[DD-r²SCAN] alpha-quartz SiO2 [No. 154], H-Ge pair (H_i–Ge_Si), spin magnetic moments of 1 and 0 μB in charge states 0 and -1, respectively (remark: it has rearranged away from the named sites; one charge is never the lowest (negative U)): transition level above valence band (0/-1) = 6.39 eV, transition level below conduction band (0/-1) = 4.19 eV
[DD-RSH-CAM] rhombohedral LaAlO3, interstitial Ar (Ar_i) (remark: the carriers may be the host's own; r2SCAN misplaces the host's 4f levels; a lower state may be missing; the host's gap may be too wide; this method missed its lab check): transition level above valence band (+2/0) = 3.26 eV, transition level below conduction band (+2/0) = 3.16 eV
[DFT (r2SCAN)] Si, Ni-S pair (Ni_i–S_Si), ground-state configuration in each charge state: transition level above valence band (+2/+1) = 0.16 eV, pressure coefficient of the transition level's height above the valence band (+2/+1) = -7 meV/GPa, pressure coefficient of the transition level's depth below the conduction band (+2/+1) = -11 meV/GPa
[HISS] GaAs, interstitial W (W_i), spin magnetic moments of 2 and 1 μB in charge states +2 and +1, respectively (remark: this method missed its lab check): transition level above valence band (+2/+1) = 0.66 eV, transition level below conduction band (+2/+1) = 1.06 eV
[hybrid DFT (HSE06)] vacancy–substitutional complex V_Te–Co_Mo in a freestanding 2H-MoTe2 sheet (remark: such values missed their lab check): transition level above valence band (0/-1) = 0.72 eV, transition level below conduction band (0/-1) = 0.84 eV, transition level relative to the vacuum level (0/-1) = -4.49 eV
[hybrid DFT (HSE06)] cristobalite-like GeSe2 [No. 122], interstitial W (W_i) (remark: a lower state may be missing; spin-orbit coupling matters here, and is left out; less sure for a partly filled d or f shell; a charge may not be stable; the host's gap may be too narrow; this method missed its lab check): transition level above valence band (0/-1) = 1.76 eV, transition level below conduction band (0/-1) = 0.69 eV, transition level above valence band (-1/-2) = 1.76 eV, transition level below conduction band (-1/-2) = 0.69 eV, transition level above valence band (-2/-3) = 1.93 eV, transition level below conduction band (-2/-3) = 0.51 eV
[r²SCAN with HSE06 band edges] Aurivillius-phase SrBi2Ta2O9 [No. 36], Au substitutional on Bi (AuBi) (remark: spin-orbit coupling matters here, and is left out; less sure for a partly filled d or f shell; the carriers may be the host's own; a charge may not be stable; the host's gap is unsure): transition level above valence band (+3/0) = 0.88 eV, transition level below conduction band (+3/0) = 2.88 eV
[r²SCAN with HSE06 band edges] ScAl7N8 [Cm], Ir on Al's site, an ordered alloy, on the 2a site with 4 N neighbours at a mean 1.91 Å (remark: spin-orbit coupling matters here, and is left out; less sure for a partly filled d or f shell; the host's gap may be too narrow): transition level above valence band (+2/+1) = 1.62 eV, transition level below conduction band (+2/+1) = 3.73 eV, transition level above valence band (+1/0) = 2.47 eV, transition level below conduction band (+1/0) = 2.87 eV, transition level above valence band (0/-1) = 3.29 eV, transition level below conduction band (0/-1) = 2.06 eV
[hybrid DFT (HSE06)] ordered Hf0.5Zr0.5O2 [No. 2], Re substitutional on Zr (ReZr), alloy with ordered site occupancies (remark: spin-orbit coupling matters here, and is left out; less sure for a partly filled d or f shell; an unsure finite-size correction; the host's gap may be too narrow): transition level above valence band (-4/-5) = 5.05 eV, transition level below conduction band (-4/-5) = 0.40 eV
[rev-vdW-DF2] monolayer phosphorene (free-standing) containing Pt_P (remark: the same atoms are lower as another defect; its spin or shape changed in this method; such values missed their lab check): transition level above valence band (+1/0) = -0.02 eV, transition level below conduction band (+1/0) = 0.80 eV, transition level relative to the vacuum level (+1/0) = -5.18 eV
[DD-r²SCAN] AlN, Cr substitutional on Al (CrAl), spin magnetic moments of 2 and 3 μB in charge states +1 and 0, respectively: transition level above valence band (+1/0) = 2.75 eV, transition level below conduction band (+1/0) = 3.89 eV
[r²SCAN+rVV10 with HSE06 band edges] CdI2-type HfS2, interstitial Fe (Fe_i) (remark: a lower state may be missing; less sure for a partly filled d or f shell; a charge may not be stable): transition level above valence band (+3/+2) = 0.09 eV, transition level below conduction band (+3/+2) = 1.76 eV